Task: estimate the r2SCAN+SOC result for orthorhombic Ta9Zn2Pd25 (Immm) (middle impurity pair).
Answer: N(E) within ~0.4 eV of E_F 0.402 states/eV per atom

Task: estimate the optPBE-vdW result for tetragonal Ta8W (I4/mmm).
Answer: N(E) within ~0.4 eV of E_F 1.218 states/eV per atom

Task: estimate the r²SCAN result for a neutral carbon monovacancy (next to 4 Nb and 2 Ti) in monoclinic Ti5Nb3C2N6 (Pm) (32-atom supercell).
Answer: N(E) within ~0.4 eV of E_F 0.401 states/eV per atom

Q: What does HSE06 give for substitutional niobium on the tantalum site (next to 5 Ta and 3 W) in rhombohedral Ta4W3 (R-3m) (sublattice concentration 1/16)?
A: The N(E) within ~0.4 eV of E_F is 0.690 states/eV per atom.

Task: estimate the LDA result for substitutional bismuth on the silicon site (site 1 of 3) in rhombohedral PtNi2Si3 (R3m) (sublattice concentration 1/12).
Answer: N(E) within ~0.4 eV of E_F 0.408 states/eV per atom

Task: estimate the LDA result for Cu substituting for Au in NiAu2In (P4/mmm) (1 in 16).
Answer: N(E) within ~0.4 eV of E_F 0.476 states/eV per atom

Task: estimate the HSE06 result for rhombohedral VSnO2 (R-3m).
Answer: N(E) within ~0.4 eV of E_F 0.105 states/eV per atom, spin polarization ratio near the Fermi energy 3.28 % and max. atomic spin moment m_s 1.694 μ_B

Q: What does r²SCAN give for FeCo20Pd9 (P31m)?
A: The N(E) within ~0.4 eV of E_F is 0.853 states/eV per atom, the spin polarization ratio near the Fermi energy is -68.47 % and the max. atomic spin moment m_s is 3.223 μ_B.

Task: estimate the rMS-RPBEl result for Nb substituting for Ta (site 1 of 3) in Ta3Si5C8 (P3m1) (11.1% Nb).
Answer: N(E) within ~0.4 eV of E_F 0.299 states/eV per atom

Q: What does HSE06 give for neutral tantalum on the platinum site in tetragonal TaRu2Pt (P4/mmm) (32-atom supercell)?
A: The N(E) within ~0.4 eV of E_F is 0.486 states/eV per atom.

Task: estimate the r2SCAN+SOC result for substitutional gallium on the aluminum site in Heusler ScPd2Al (sublattice concentration 1/8).
Answer: N(E) within ~0.4 eV of E_F 0.478 states/eV per atom

Q: What does LDA give for hexagonal Hf6VSb2 (P-62m)?
A: The N(E) within ~0.4 eV of E_F is 0.773 states/eV per atom.

Q: What does optB88-vdW give for SrCa2ZnN (Pmmm)?
A: The N(E) within ~0.4 eV of E_F is 0.708 states/eV per atom.

Q: What does HSE06 give for substitutional vanadium on the manganese site in trigonal MoMnInC (P-3m1) (sublattice concentration 1/8)?
A: The N(E) within ~0.4 eV of E_F is 0.298 states/eV per atom, the spin polarization ratio near the Fermi energy is 4.42 %, the total spin magnetic moment of the cell is 23.26 μ_B and the max. atomic spin moment m_s is 3.511 μ_B.

Task: estimate the r²SCAN result for hexagonal MgAu2Ga (P63/mmc).
Answer: N(E) within ~0.4 eV of E_F 0.203 states/eV per atom

Task: estimate the r2SCAN+rVV10 result for rhombohedral Ca2Mg3Pd (R-3m).
Answer: N(E) within ~0.4 eV of E_F 0.580 states/eV per atom